| Compound | System | Theory | Remark | Infrared intensity I⊥ (per cell, field perpendicular to the surface plane) [km/mol] |
|---|---|---|---|---|
| α-cristobalite SiO2(101) with 4.9 single silanols per nm² | band of the free O-H stretch of hydrogen-bonded OH2 bonded to La (one mode per cell) at the reacting site after the step La-O-H* + Hf(NMe2)4 → La-O-Hf(NMe2)3* + HNMe2 (earlier: LaCp3 binds at O-H and loses Cp as CpH, then H2O replaces the grafted group's Cp with OH, releasing CpH (twice)), 1.6 nm² cell | rev-vdW-DF2 | not checked against measurements; other bonds also changed, which the equation doesn't show; the product may have lower forms | 21 |